{"compound": "CsLiNp2Se4", "space_group": "No. 63", "system": "Mössbauer hyperfine parameters of 237Np", "method": "r2SCAN+rVV10", "Np isomer shift δ (vs. NpAl2) [mm/s]": 25}
{"compound": "K2InNpO6", "space_group": "No. 225", "system": "Mössbauer hyperfine parameters of 237Np", "method": "DFT (r2SCAN)", "Np isomer shift δ (vs. NpAl2) [mm/s]": -81, "Mössbauer quadrupole coupling of neptunium [mm/s]": 0.00}
{"compound": "K4Np3VS8", "space_group": "R-3m", "system": "237Np Mössbauer spectrum", "method": "r2SCAN+rVV10", "Np isomer shift δ (vs. NpAl2) [mm/s]": 12}
{"compound": "CsBa2NpO5", "space_group": "No. 71", "system": "Mössbauer hyperfine parameters of 237Np", "method": "DFT (r2SCAN)", "Np isomer shift δ (vs. NpAl2) [mm/s]": -37}
{"compound": "Na3Bi2NpS6", "space_group": "C2/m", "system": "237Np Mössbauer spectrum", "method": "DFT (r2SCAN)", "Np isomer shift δ (vs. NpAl2) [mm/s]": 22}
{"compound": "Rb2NpSi3O9", "space_group": "P63/m", "system": "237Np Mössbauer spectrum", "method": "DFT (r2SCAN)", "Np isomer shift δ (vs. NpAl2) [mm/s]": -9}
{"compound": "K3Pa2NpN6", "space_group": "No. 12", "system": "Mössbauer hyperfine parameters of 237Np", "method": "DFT (r2SCAN)", "Np isomer shift δ (vs. NpAl2) [mm/s]": -26}
{"compound": "Rb3La3NpSe8", "space_group": "No. 166", "system": "Mössbauer hyperfine parameters of 237Np", "method": "r2SCAN+rVV10", "Np isomer shift δ (vs. NpAl2) [mm/s]": 0.00}